Calculated properties

hexagonal LaPdAs in P6₃/mmc by DFT-r2SCAN → rms displacement of La along c at 298 K 0.083 Å, square root of the mean-square displacement (MSD) of La along an axis normal to c at 298 K 0.089 Å, rms displacement of Pd along c at 298 K 0.117 Å, square root of the mean-square displacement (MSD) of Pd along an axis normal to c at 298 K 0.091 Å, rms displacement of As along c at 298 K 0.119 Å, square root of the mean-square displacement (MSD) of As along an axis normal to c at 298 K 0.080 Å
monoclinic K₂Na₂CeO₄ in C2/m by DFT-r2SCAN → RMS atomic displacement (Ce, a axis, 298 K) 0.090 Å, b-axis RMS displacement of Ce at 298 K 0.067 Å, rms displacement of Ce along c at 298 K 0.086 Å, RMS atomic displacement (O, a axis, 298 K) 0.109 Å, b-axis RMS displacement of O at 298 K 0.098 Å, rms displacement of O along c at 298 K 0.104 Å
LiTbO2 in Pnma by DFT-r2SCAN → RMS atomic displacement (O, a axis, 298 K) 0.079 Å, b-axis RMS displacement of O at 298 K 0.080 Å, rms displacement of O along c at 298 K 0.077 Å
rhombohedral ordered Ca₂Ge₀.₅Si₀.₅ in R3̄m by DFT-r2SCAN → rms displacement of Ca along c at 298 K 0.109 Å, square root of the mean-square displacement (MSD) of Ca along an axis normal to c at 298 K 0.109 Å, rms displacement of Ge along c at 298 K 0.095 Å, square root of the mean-square displacement (MSD) of Ge along an axis normal to c at 298 K 0.095 Å, rms displacement of Si along c at 298 K 0.095 Å, square root of the mean-square displacement (MSD) of Si along an axis normal to c at 298 K 0.096 Å
orthorhombic Cs₂P₂Se₆ in Immm by r2SCAN+rVV10 → RMS atomic displacement (Se, a axis, 298 K) 0.163 Å, b-axis RMS displacement of Se at 298 K 0.187 Å, rms displacement of Se along c at 298 K 0.157 Å
monoclinic KNaZnP₂O₇ in P2₁/c by DFT-r2SCAN → RMS atomic displacement (O, a axis, 298 K) 0.122 Å, b-axis RMS displacement of O at 298 K 0.126 Å, rms displacement of O along c at 298 K 0.136 Å
monoclinic K₂Ag₄S₃ in C2/m by DFT-r2SCAN → RMS atomic displacement (K, a axis, 298 K) 0.143 Å, b-axis RMS displacement of K at 298 K 0.156 Å, rms displacement of K along c at 298 K 0.142 Å, RMS atomic displacement (Ag, a axis, 298 K) 0.178 Å, b-axis RMS displacement of Ag at 298 K 0.181 Å, rms displacement of Ag along c at 298 K 0.163 Å
SrAlB3O7 in Cmme by DFT-r2SCAN → RMS atomic displacement (Sr, a axis, 298 K) 0.068 Å, b-axis RMS displacement of Sr at 298 K 0.066 Å, rms displacement of Sr along c at 298 K 0.075 Å, RMS atomic displacement (Al, a axis, 298 K) 0.066 Å, b-axis RMS displacement of Al at 298 K 0.052 Å, rms displacement of Al along c at 298 K 0.053 Å
monoclinic K₄Be₃O₅ in C2/c by DFT-r2SCAN → RMS atomic displacement (O, a axis, 298 K) 0.124 Å, b-axis RMS displacement of O at 298 K 0.090 Å, rms displacement of O along c at 298 K 0.150 Å
tetragonal Al₂SeS₂ in I4₁md by r2SCAN+rVV10 → rms displacement of Al along c at 298 K 0.108 Å, square root of the mean-square displacement (MSD) of Al along an axis normal to c at 298 K 0.104 Å, rms displacement of Se along c at 298 K 0.117 Å, square root of the mean-square displacement (MSD) of Se along an axis normal to c at 298 K 0.147 Å, rms displacement of S along c at 298 K 0.105 Å, square root of the mean-square displacement (MSD) of S along an axis normal to c at 298 K 0.102 Å
rhombohedral YbAgO₂ in R3̄m by DFT-r2SCAN → rms displacement of Ag along c at 298 K 0.072 Å, square root of the mean-square displacement (MSD) of Ag along an axis normal to c at 298 K 0.153 Å, rms displacement of Yb along c at 298 K 0.092 Å, square root of the mean-square displacement (MSD) of Yb along an axis normal to c at 298 K 0.063 Å, rms displacement of O along c at 298 K 0.077 Å, square root of the mean-square displacement (MSD) of O along an axis normal to c at 298 K 0.082 Å
triclinic Sr₂RhIrO₈ in P1̄ by DFT-r2SCAN → RMS atomic displacement (Ir, a axis, 298 K) 0.081 Å, b-axis RMS displacement of Ir at 298 K 0.056 Å, rms displacement of Ir along c at 298 K 0.074 Å, RMS atomic displacement (O, a axis, 298 K) 0.113 Å, b-axis RMS displacement of O at 298 K 0.089 Å, rms displacement of O along c at 298 K 0.099 Å
marcasite-type nickel diselenide in Pnnm by DFT-r2SCAN → RMS atomic displacement (Ni, a axis, 298 K) 0.085 Å, b-axis RMS displacement of Ni at 298 K 0.084 Å, rms displacement of Ni along c at 298 K 0.088 Å, RMS atomic displacement (Se, a axis, 298 K) 0.075 Å, b-axis RMS displacement of Se at 298 K 0.075 Å, rms displacement of Se along c at 298 K 0.086 Å
perovskite LaErO₃ by DFT-r2SCAN → RMS atomic displacement (La, a axis, 298 K) 0.073 Å, b-axis RMS displacement of La at 298 K 0.088 Å, rms displacement of La along c at 298 K 0.078 Å, RMS atomic displacement (Er, a axis, 298 K) 0.063 Å, b-axis RMS displacement of Er at 298 K 0.065 Å, rms displacement of Er along c at 298 K 0.064 Å
Fe2SiO4 in R-3 by r2SCAN+U → rms displacement of Fe along c at 298 K 0.070 Å, square root of the mean-square displacement (MSD) of Fe along an axis normal to c at 298 K 0.073 Å, rms displacement of Si along c at 298 K 0.062 Å, square root of the mean-square displacement (MSD) of Si along an axis normal to c at 298 K 0.060 Å, rms displacement of O along c at 298 K 0.078 Å, square root of the mean-square displacement (MSD) of O along an axis normal to c at 298 K 0.075 Å
hexagonal Sc₂Al in P6₃/mmc by DFT-r2SCAN → rms displacement of Sc along c at 298 K 0.096 Å, square root of the mean-square displacement (MSD) of Sc along an axis normal to c at 298 K 0.095 Å, rms displacement of Al along c at 298 K 0.102 Å, square root of the mean-square displacement (MSD) of Al along an axis normal to c at 298 K 0.089 Å
TbRh2Ge2 in I4/mmm by DFT-r2SCAN → rms displacement of Tb along c at 298 K 0.091 Å, square root of the mean-square displacement (MSD) of Tb along an axis normal to c at 298 K 0.080 Å, rms displacement of Rh along c at 298 K 0.080 Å, square root of the mean-square displacement (MSD) of Rh along an axis normal to c at 298 K 0.062 Å, rms displacement of Ge along c at 298 K 0.069 Å, square root of the mean-square displacement (MSD) of Ge along an axis normal to c at 298 K 0.071 Å
NaBa4Ru3O12 in P63mc by DFT-r2SCAN → rms displacement of Na along c at 298 K 0.081 Å, square root of the mean-square displacement (MSD) of Na along an axis normal to c at 298 K 0.082 Å, rms displacement of Ba along c at 298 K 0.098 Å, square root of the mean-square displacement (MSD) of Ba along an axis normal to c at 298 K 0.086 Å, rms displacement of Ru along c at 298 K 0.061 Å, square root of the mean-square displacement (MSD) of Ru along an axis normal to c at 298 K 0.062 Å
tetragonal GdBi₂O₄Cl in P4/mmm by DFT-r2SCAN → rms displacement of Cl along c at 298 K 0.137 Å, square root of the mean-square displacement (MSD) of Cl along an axis normal to c at 298 K 0.133 Å
monoclinic CsBa₂Br₅ in P2₁/c by r2SCAN+rVV10 → RMS atomic displacement (Br, a axis, 298 K) 0.146 Å, b-axis RMS displacement of Br at 298 K 0.148 Å, rms displacement of Br along c at 298 K 0.163 Å
monoclinic SrCa₄P₈ in C2/m by DFT-r2SCAN → RMS atomic displacement (Sr, a axis, 298 K) 0.104 Å, b-axis RMS displacement of Sr at 298 K 0.090 Å, rms displacement of Sr along c at 298 K 0.112 Å, RMS atomic displacement (Ca, a axis, 298 K) 0.096 Å, b-axis RMS displacement of Ca at 298 K 0.096 Å, rms displacement of Ca along c at 298 K 0.097 Å
double perovskite La₂ZnRhO₆ by DFT-r2SCAN → RMS atomic displacement (Rh, a axis, 298 K) 0.056 Å, b-axis RMS displacement of Rh at 298 K 0.058 Å, rms displacement of Rh along c at 298 K 0.058 Å, RMS atomic displacement (O, a axis, 298 K) 0.085 Å, b-axis RMS displacement of O at 298 K 0.090 Å, rms displacement of O along c at 298 K 0.086 Å
tetragonal strontium cobalt vanadate in I4₁cd by r2SCAN+U → rms displacement of O along c at 298 K 0.096 Å, square root of the mean-square displacement (MSD) of O along an axis normal to c at 298 K 0.094 Å
LaTiSbO6 in P312 by DFT-r2SCAN → rms displacement of O along c at 298 K 0.090 Å, square root of the mean-square displacement (MSD) of O along an axis normal to c at 298 K 0.088 Å